Calculated properties

According to DFT (PBEsol), a neutral Ge-on-Si antisite (site 3 of 5) in Sn2Si5C2Ge5 in P1 (28-atom cell) has a mean density of states in a window of roughly ±0.4 eV centred on EF of 0.145 states/eV per atom.
According to DFT (PBEsol), a (100) slab of LaIrPdGa2 in P4/nmm (6.4 Å film) has a surface energy of 1.3 J m-2.
According to HSE12s+SOC, a (100) film of MgLaY (about 8 Å thick) (remark: doubtful: this k-mesh is coarse for a metal) has a workfunction of 3.0 eV.
At the r2SCAN+SOC level, the (110) surface of Mg3La4Ge in P4/mmm (8.3 Å film) shows a mean density of states in a window of roughly ±0.2 eV centred on EF of 0.913 states/eV per atom.
At the SG4 level, the (001) surface of Cs2MoO2S2 in C2/c (4.4 Å film) shows an IP of 5.1 eV.
According to DFT (PBEsol), Fe6Co in R-3 has a total magnetic moment per atom of 2.2 μB/atom.
At the DFT (PBEsol) level, a sheet of Mo2SSe2Te in Cm (1 layer) (remark: doubtful) shows an IP of 5.4 eV.
According to LAK, a (010) slab of ZnGaNO in Pmc21 (16.7 Å film) has an electron affinity χ of 4.4 eV.
At the DFT (PBEsol) level, a (11-20) slab of Gd2CCl in R-3m (5.5 Å film) shows a total magnetic moment per atom of 3.7 μB/atom.
At the DFT (r2SCAN) level, Au substituting for Zn in La4Ag3Zn in P4/mmm (1 in 4) shows a lattice parameter a of 3.799 Å, a lattice constant c of 15.23 Å, an average bond length at the dopant site (8 nearest neighbors) of 3.241 Å and a volumetric strain based on volume per atom of 0.121 %.
In the lab, Mg2GeO4 (spinel, Fd-3m) shows an optical gap of 5.1 eV (film, spectroscopic ellipsometry). At the DD-r2SCANH level, a neutral Ge-site vacancy in magnesium orthogermanate in Fddd (28-atom cell) (remark: doubtful) shows a computed largest energy gap near the Fermi level of 4.135 eV.
At the hybrid DFT (HSE06) level, a (010) slab of Ag2SnTiS4 in Pmn21 (13.1 Å film) shows a computed Eg of 1.9 eV.
According to hybrid DFT (HSE06), O substituting for F in Cs3H2F in I4/mmm (1 in 5) has a computed largest energy gap near the Fermi level of 2.078 eV, a computed E_gap (HOMO-LUMO) of 1.553 eV, a total spin moment per cell of 1 μB and a largest atomic spin magnetic moment of 0.735 μB.
At the optB88-vdW level, Ta3In in P4/mmm shows a mean density of states in a window of roughly ±0.4 eV centred on EF of 0.598 states/eV per atom.
At the HSE06+D3(BJ) level, Ga8BiSe7 in Aem2 (far pair) (remark: doubtful) shows a computed largest energy gap near the Fermi level of 1.256 eV.
At the DFT (r2SCAN) level, a neutral Fe-site vacancy in Fe2PtNi in I4/mmm (32-atom cell, from the pure elements) shows an energy of formation of 1.7 eV.
According to r2SCAN+rVV10, a neutral Ti-on-Al antisite (site 2 of 3) in TiRh4Al3 in P4/mmm (32-atom cell, from the pure elements) has an energy of formation of 1.0 eV.
At the DFT (r2SCAN) level, K2LiAlP2 in Ibam shows a volume of 23 Å³/atom.
At the DFT (r2SCAN) level, a (11-20) slab of NaRhSe2 in R-3m (5.7 Å film) shows a surface energy of 0.9 J m-2.
At the HSE06+D3(BJ) level, a neutral native O interstitial in O2I in P21/c (24-atom cell) shows a computed largest energy gap near the Fermi level of 2.745 eV and a computed E_gap (HOMO-LUMO) of 2.745 eV.
According to DFT (r2SCAN), an Ag-on-Cd substitution (site 3 of 5) in Cd5Zn2Se7 in R3m (20% Ag) has a lattice parameter a of 4.211 Å, a lattice constant c of 72.81 Å, an average bond length at the dopant site (4 nearest neighbors) of 2.581 Å and a volumetric strain based on volume per atom of -1.552 %.
According to r2SCAN+SOC, a (11-20) slab of CuGeAsS in R3m (3.8 Å film) has an IP of 5.4 eV.
According to DFT (r2SCAN), a neutral O vacancy (site 4 of 4) in Ba3Fe2SnO9 in P4/mmm (30-atom cell, from the pure elements) has an energy of formation of 0.8 eV.
According to MACE-MPA-0 (machine-learned potential), NaZnCdInS4 in Cm has a K0 of 42 GPa.